Simulation summary

orthorhombic Ni₁₁AsSi₄ (space group Amm2, no. 38), closely spaced impurity pair | OFR2 (remark: doubtful: it includes the strain energy of another functional's geometry) | pair interaction energy E_int (negative values indicate attraction) 0.137 eV
triclinic Be₁₃AsTe₁₂ (space group P1̄, no. 2), intermediate defect pair | MS-B86bl (remark: doubtful: it includes the strain energy of another functional's geometry) | pair interaction energy E_int (negative values indicate attraction) 0.029 eV
Rh6Bi3Te8Se (space group P1), close pair | r2SCAN meta-GGA (remark: doubtful: the reference from which the result counts may be unsound) | pair interaction energy E_int (negative values indicate attraction) 0.054 eV
rhombohedral Ta₂₅Ca₂C₂₇ (space group R3̄m, no. 166), well-separated dopants | CHGNet 0.3.0 (machine-learned potential) | pair interaction energy E_int (negative values indicate attraction) 0.093 eV
Ti4Ta4C7N (space group C2/m), close pair | DFT (PBEsol) (remark: doubtful) | pair interaction energy E_int (negative values indicate attraction) 0.141 eV
monoclinic AgZn₈Se₉ (space group Cm, no. 8), intermediate defect pair | optB88-vdW (remark: doubtful: it includes the strain energy of another functional's geometry) | pair interaction energy E_int (negative values indicate attraction) -0.055 eV
triclinic K₈BC₇ (space group P1, no. 1), intermediate defect pair | WC (remark: doubtful: it includes the strain energy of another functional's geometry) | pair interaction energy E_int (negative values indicate attraction) -0.012 eV
monoclinic In₂Pd₅FeMg₆ (space group C2/m, no. 12), intermediate defect pair | SOGGA (remark: doubtful: it includes the strain energy of another functional's geometry) | pair interaction energy E_int (negative values indicate attraction) 0.022 eV
monoclinic Li₂H₂Zn₂C₂SeO₇ (space group Cm, no. 8), well-separated dopants | DFT (PBEsol) | pair interaction energy E_int (negative values indicate attraction) -0.322 eV
orthorhombic Ga₁₁CdSc₄ (space group Amm2, no. 38), closely spaced impurity pair | HSEsol (remark: doubtful: it includes the strain energy of another functional's geometry) | pair interaction energy E_int (negative values indicate attraction) -0.005 eV
monoclinic Ru₅MnLa₃Sb₆ (space group P2, no. 3), well-separated dopants | DFT (PBEsol) (remark: doubtful: the cell, or its vacuum, may be too small for this result) | pair interaction energy E_int (negative values indicate attraction) 0.120 eV
orthorhombic In₃PdTi₂Zr₁₀ (space group Pmm2, no. 25), closely spaced impurity pair | HSE06 hybrid DFT (remark: doubtful: it includes the strain energy of another functional's geometry) | pair interaction energy E_int (negative values indicate attraction) -0.077 eV
Ti6O11Cl (space group Cm), far pair | HSE06 hybrid DFT (remark: doubtful: it includes the strain energy of another functional's geometry) | pair interaction energy E_int (negative values indicate attraction) 1.350 eV
triclinic Ga₄B₄P₅TeSb₂ (space group P1, no. 1), intermediate defect pair | DFT (PBEsol) (remark: doubtful: the reference from which the result counts may be unsound) | pair interaction energy E_int (negative values indicate attraction) 0.278 eV
monoclinic Al₃TiTa₁₁C₉ (space group Cm, no. 8), well-separated dopants | r2SCAN+SOC (remark: doubtful: it includes the strain energy of another functional's geometry) | pair interaction energy E_int (negative values indicate attraction) 0.291 eV
Zr4Ni7PdSb4 (space group Cmc21), far pair | HSE12s (remark: doubtful: it includes the strain energy of another functional's geometry) | pair interaction energy E_int (negative values indicate attraction) -0.042 eV
triclinic Te₃Se₈IO₃ (space group P1, no. 1), intermediate defect pair | PBEsol+D3(BJ) (remark: doubtful: it includes the strain energy of another functional's geometry) | pair interaction energy E_int (negative values indicate attraction) 0.064 eV
triclinic Bi₂Sr₄Rb₂O₉F (space group P1, no. 1), closely spaced impurity pair | TPSSh (remark: doubtful: it includes the strain energy of another functional's geometry) | pair interaction energy E_int (negative values indicate attraction) -2.142 eV
tetragonal NiAl₅Ca₄O₁₃ (space group P4̄2c, no. 112), intermediate defect pair | SevenNet-l3i5 (machine-learned potential) (remark: doubtful: the cell, or its vacuum, may be too small for this result) | pair interaction energy E_int (negative values indicate attraction) 0.267 eV
triclinic Ga₂Zn₂AuMg₁₁ (space group P1, no. 1), closely spaced impurity pair | HSE06 hybrid DFT (remark: doubtful: it includes the strain energy of another functional's geometry) | pair interaction energy E_int (negative values indicate attraction) -0.195 eV
hexagonal Pd₉Co₁₉Fe₂ (space group P6̄2m, no. 189), intermediate defect pair | BEEF-vdW (remark: doubtful: it includes the strain energy of another functional's geometry) | pair interaction energy E_int (negative values indicate attraction) 0.017 eV
triclinic Ga₅In₂GeP₂Sb₆ (space group P1, no. 1), well-separated dopants | r2SCAN+SOC (remark: doubtful: it includes the strain energy of another functional's geometry) | pair interaction energy E_int (negative values indicate attraction) -0.114 eV
monoclinic MoTi₈Si₃C₃ (space group Cm, no. 8), intermediate defect pair | DFT-LDA (remark: doubtful: it includes the strain energy of another functional's geometry) | pair interaction energy E_int (negative values indicate attraction) -0.068 eV
orthorhombic Tl₆Na₂TeBr₇ (space group Imm2, no. 44), closely spaced impurity pair | SCAN+rVV10 (remark: doubtful: it includes the strain energy of another functional's geometry) | pair interaction energy E_int (negative values indicate attraction) -0.525 eV